Simulation summary

Calculations on Ca2PtAu in Amm2 with HSE06 hybrid DFT yield a DOS near EF (about ±0.2 eV) of 0.323 states/eV per atom and an average vF of 6.906 10⁵ m/s. With DFT-LDA, we obtain for cubic perovskite BaNbO3 a DOS near EF (about ±0.2 eV) of 0.238 states/eV per atom, a G_Hill of 98.26 GPa, an E_Hill of 253.2 GPa, a C11 of 383.0 GPa, a C12 of 107.9 GPa and a C44 of 78.23 GPa. Calculations on In3SbTe2 in Immm (at 1 GPa) with r2SCAN meta-GGA yield a DOS near EF (about ±0.2 eV) of 0.271 states/eV per atom. Calculations on V4TiC4 in I4/m, No. 87 with DFT-LDA yield a DOS near EF (about ±0.2 eV) of 0.588 states/eV per atom.